DFT results

Task: estimate the HSE06 hybrid DFT result for TlSeS2 in #1.
Answer: calculated minimum direct energy gap 1.82 eV, calculated E_gap with SO coupling 1.26 eV and calculated lowest direct energy gap with spin–orbit effects 1.76 eV

Q: What does r2SCAN meta-GGA give for Sc2MoB6 in #191?
A: The E_f is -0.84 eV per atom.